(10-11)-oriented rhombohedral Ni<sub>3</sub>Sn<sub>2</sub> surface (space group R-3m, No. 166), film 17.6 angstroms in thickness | r²SCAN+rVV10 (remark: doubtful: it includes the strain energy of another functional's geometry) | specific surface energy 1.47 J/m2
(100)-oriented tetragonal YScGa surface (space group P4/nmm, No. 129), film 12.7 angstroms in thickness | DFT (r2SCAN) | mean nearest-neighbour distance 2.897 Å | vertical distance between the film's topmost and bottommost nuclei 10.72 Å | min. internuclear distance 2.744 Å
triclinic Ga<sub>3</sub>AlAs<sub>2</sub>Sb<sub>2</sub> (space group P1, No. 1), neutral H in an interstitial position, 32-atom simulation cell, with respect to the elemental phases | PET-OMat-S (machine-learned potential) | defect formation energy 0.90 eV
α-rhombohedral B, substitutional O impurity (7-fold site), site fraction 1/48 | DFT (r2SCAN) | cell parameter a 4.926 Å | c 12.60 Å | average nearest-neighbor distance at the 7-coordinate dopant site 2.070 Å | per-atom volume change ΔV/V<sub>0</sub> 1.529 %
(100)-oriented orthorhombic Sn<sub>3</sub>O<sub>4</sub> surface (space group Pbam, No. 55), film 18.2 angstroms in thickness | DFT (PBEsol) | electron affinity χ 4.28 eV
tetragonal Pt<sub>2</sub>Pd<sub>3</sub>Cu (space group P4/mmm, No. 123) | PET-MAD-S 1.6 (machine-learned potential) | formation energy from the elements -0.08 eV atom⁻¹
Cu4Hg2SnGeS8 (space group Amm2) | DFT (r2SCAN) | formation energy from the elements -0.38 eV atom⁻¹
Y3Pd2Sn3 (space group P-62m), (10-10) surface, 19.6 Å film | r²SCAN+SOC (remark: doubtful) | density of states N(E) averaged over approximately E<sub>F</sub> ± 0.2 eV 0.567 states/eV per atom
(100)-oriented monoclinic BaAg<sub>2</sub>SiSe<sub>2</sub>Te<sub>2</sub> surface (space group C2, No. 5), film 14.7 angstroms in thickness | hybrid DFT (HSE06) | mean nearest-neighbour distance 2.578 Å | vertical distance between the film's topmost and bottommost nuclei 14.75 Å | min. internuclear distance 2.264 Å
orthorhombic Hf<sub>2</sub>Au<sub>8</sub>Zn (space group Immm, No. 71) | r²SCAN+SOC (remark: doubtful: it includes the strain energy of another functional's geometry) | formation energy from the elements -0.39 eV atom⁻¹
monoclinic SnGeS<sub>2</sub>Se<sub>2</sub> (space group P2<sub>1</sub>/m, No. 11), 2D sheet, 4L | HISS | electron affinity χ 5.33 eV
monoclinic Mo<sub>2</sub>V<sub>2</sub>Se<sub>7</sub>Te (space group Cm, No. 8), neutral H in an interstitial position, 24-atom simulation cell, with respect to the elemental phases | vdW-DF2 (remark: doubtful: it includes the strain energy of another functional's geometry) | defect formation energy 0.17 eV